Simulation summary

GaMo4Te4Se4 [F-43m]
functional: r2SCAN shifted to the HSE06 gap
direct absorption at 589 nm: 5.5 per μm
efficiency of an ideal solar cell 0.5 μm thick by direct absorption: 21.4 %

BaMg4Pd [Pmma]
functional: r²SCAN
mean Bader charge (Ba): 1.02 e
mean Bader charge (Mg): 0.74 e
mean Bader charge (Pd): -4.00 e

CoRuAlGe [F-43m]
functional: HSE
sizes of the largest moments within atomic spheres (Co): 1.27 μB
sizes of the largest moments within atomic spheres (Ru): 0.16 μB

MgAg2Ga5 [Pbam]
functional: r²SCAN
unscreened plasma energy of free electrons: 7.16 eV
least unscreened plasma energy over polarisations: 6.49 eV
lowest plasmon: 12.99 eV
plasmonic quality −ε1/ε2 at 633 nm: 1.1
sunlight absorbed by an opaque piece: 18 %
daylight through a 10 nm film: 13 %

Li4MnTi3S8 [R-3m]
functional: r²SCAN
nearest neighbours (Ti–S): 2.47 Å
nearest neighbours (Mn–S): 2.52 Å
nearest neighbours (Li–S): 2.57 Å

EuScIn6 [P4/mmm]
functional: r²SCAN
mean Bader basin volume (Eu): 20.1 Å³
mean Bader basin volume (Sc): 13.6 Å³
mean Bader basin volume (In): 26.7 Å³

SrNiIrZn [R3m]
functional: r²SCAN
volume: 20.2 Å³ per atom

Eu2NiPdGa4 [Amm2]
functional: r²SCAN
mean Bader charge (Eu): 1.28 e
mean Bader charge (Ni): -0.74 e
mean Bader charge (Pd): -1.07 e
mean Bader charge (Ga): -0.19 e

KCdScCl6 [P-31c]
functional: r2SCAN+rVV10
electron density of states mass: 4.8 m_e
effective density of conduction states at 300 K: 2.6e+20 per cm³
distance to the next conduction band: 0.00 eV
hole mass: 9.3 m_e
hole density of states mass: 18 m_e
effective density of valence states at 300 K: 2e+21 per cm³

Cr2Ni9Ge [P4/mmm]
functional: r²SCAN
states at the Fermi level per eV per atom of its element (Cr 3d): 1.26
states at the Fermi level per eV per atom of its element (Ni 3d): 1.01
states at the Fermi level per eV per atom of its element (Ge 4s): 0.025
states at the Fermi level per eV per atom of its element (Ge 4p): 0.16

LiSc3Pa3S8 [R-3m]
functional: r²SCAN
magnetic moment: 0.25 μB per atom

Cs2RbCu2Br6 [C2/m]
functional: r2SCAN+rVV10
calculated whole band gap of the insulating spin: 3.51 eV

Fe7Sn8 [P2/m]
functional: r²SCAN
plasma frequency: 4.10 eV
rms Fermi velocity: 5.40 ×10⁵ m/s
resistivity times mean free path: 18.7 ×10⁻¹⁶ Ω m²
lowest plasma frequency: 3.19 eV
highest plasma frequency: 4.84 eV
resistivity times mean free path along best axis: 13.5 ×10⁻¹⁶ Ω m²

Fe2Mo2O7(SeO3)2·H2O [C2/c]
functional: r2SCAN+U
electron density of states mass: 12 m_e
effective density of conduction states at 300 K: 1e+21 per cm³
distance to the next conduction band of its spin: 0.00 eV
hole mass: 14 m_e
hole density of states mass: 12 m_e
effective density of valence states at 300 K: 1.1e+21 per cm³

Y3RhIn3Sn2 [P-62m]
functional: r²SCAN
colour CIELAB (L*): 77
colour CIELAB (a*): -4
colour CIELAB (b*): 1
colour CIELAB (C*): 4

Sn3Se2S [P-3m1]
functional: r2SCAN+rVV10
elastic constant (C11): 99.2 GPa
elastic constant (C12): 28.8 GPa
elastic constant (C13): 44.0 GPa
elastic constant (C33): 83.1 GPa
elastic constant (C44): 51.5 GPa
elastic constant (C14): 22.3 GPa

Ba3Sr3Ag2Au [P-62m]
functional: r²SCAN
resistivity times mean free path along worst axis: 40.4 ×10⁻¹⁶ Ω m²
spin polarisation of current: -18 %

Sr2Pt3AgGe4 [P-4m2]
functional: r²SCAN
width of hyperbolic range: 0.00 eV
mean interband ε2 from 800 to 2500 nm: 36

Zr7Bi4 [C2/m]
functional: r²SCAN
mean Bader charge (Zr): 0.90 e
mean Bader charge (Bi): -1.58 e

PdAu5In2 [Pbam]
functional: r²SCAN
interband ε2 (0.5 eV): 59
interband ε2 (0.75 eV): 21
interband ε2 (1 eV): 11
interband ε2 (1.25 eV): 8.7
interband ε2 (1.5 eV): 9.6
interband ε2 (2 eV): 12

Na3Sr2NbSe6 [C2/m]
functional: r2SCAN+rVV10
electrons per atom (filled shells, Nb 4d): 3.7
electrons per atom (filled shells, Se 4p): 5.0
band centre from the valence band top (filled shells, Se 4p): -1.64 eV

Na4Al3Ge3O12Br [P-43n]
functional: r²SCAN
electrons per atom (filled shells, Al 3p): 0.7
band centre from the valence band top (filled shells, Al 3p): -2.79 eV
electrons per atom (filled shells, Ge 4s): 0.5
band centre from the valence band top (filled shells, Ge 4s): -6.80 eV
electrons per atom (filled shells, Ge 4p): 1.0
band centre from the valence band top (filled shells, Ge 4p): -3.62 eV

Zn2In [P63/mmc]
functional: r²SCAN
plasma frequency: 7.55 eV
rms Fermi velocity: 11.2 ×10⁵ m/s
resistivity times mean free path: 10.5 ×10⁻¹⁶ Ω m²
lowest plasma frequency: 7.39 eV
highest plasma frequency: 7.86 eV
resistivity times mean free path along best axis: 9.88 ×10⁻¹⁶ Ω m²

Ba2ZnGa [R3m]
functional: r2SCAN+rVV10
mean Bader basin volume (Ba): 45.5 Å³
mean Bader basin volume (Zn): 25.3 Å³
mean Bader basin volume (Ga): 31.9 Å³